Computed values

Within PBEsol's bands and phonons, by Fröhlich's formula, fluorite-type BaF$_{2}$ is found to have a dimensionless Fröhlich electron–phonon coupling for the carrier type with the stronger coupling of 11.6.
Within r²SCAN0, orthorhombic BeCO$_{3}$ (space group Pma2) is found to have a volume of 10.0 Å³ per atom.
hexagonal NiTa$_{3}$S$_{6}$ (space group P6$_{3}$/mcm) (double counting: fixed, kelvin: 600) was studied in PBEsol+DMFT at 600 K with a fixed double counting, paramagnetic, where its gap in the paramagnetic DMFT spectral function equals 0.0 eV, its effective mass enhancement from dynamical mean-field theory equals 1.7, its Sommerfeld coefficient γ per formula unit from DMFT equals 35.9 mJ/(mol K²), its largest PM-state long-lived site magnetic moment along one axis calculated with DMFT equals 0.6 Bohr magnetons and its largest DMFT instantaneous on-site magnetic moment (z component) equals 1.10 Bohr magnetons. When NiTa3S6 (P6322) is measured, the band gap is 0 eV (metallic, no gap).
Within PBE, double perovskite Sr$_{2}$FeOsO$_{6}$ is found to have a magnetization μ_0M (PBE) of 0.00 T.
tetragonal ZnGa$_{2}$Te$_{4}$ (space group I$\bar{4}$2m) was studied in DD-r²SCANH with spin-orbit coupling, where its calculated energy gap equals 1.12 eV. In the lab, ZnGa2Te4 (phase not stated) shows a band gap of 1.35 eV (298 K, structure uncertain).
tetragonal BaMnZnP$_{2}$ (space group P4$_{2}$/mmc) was studied in r2SCAN, where its mass per unit volume equals 4.98 g cm⁻³, its energy above the lowest-energy combination of other phases equals 16 meV atom⁻¹ and its cohesive energy E$_{c}$ equals 3.63 eV per atom.
Within r2SCAN, MnNb3O6 (space group Immm) is found to have an absolute value of the spin polarization at E$_{F}$ of 65 %.
Within r2SCAN, hexagonal CrIr (space group P6$_{3}$/mmc) is found to have a mass per unit volume of 14.73 g cm⁻³, an energy above the lowest-energy combination of other phases of 73 meV atom⁻¹, a cohesive energy E$_{c}$ of 5.46 eV per atom and an electronic DOS g(E$_{F}$) of 0.74 per eV per atom.
Within r2SCAN, tetragonal SrAc$_{2}$P$_{2}$ (space group P4/nmm) is found to have a largest atomic magnetic moment of 0.02 Bohr magnetons, a magnetization of 0.02 T, an absolute value of the spin polarization at E$_{F}$ of 10 % and a magnetic energy difference ΔE = E$_{other}$ − E$_{FM}$ (lowest-energy other order) of 43.9 meV per magnetic atom.
double perovskite Ba$_{2}$YTaO$_{6}$ (space group Fm$\bar{3}$m) (compare: mixture) was studied in PBE against the same mixture, where its energy above the competing phase assemblage with the Perdew-Burke-Ernzerhof functional equals -51 meV atom⁻¹.
orthorhombic KNiO(PO$_{4}$) (space group Pna2$_{1}$) was studied in r²SCAN+U, where its formation energy per atom equals -1.80 eV per atom.
tetragonal VMoBr$_{6}$ (space group P4$_{2}$/m) was studied in r²SCAN+U+rVV10, where its total magnetic moment per atom equals 0.00 μ_B/atom.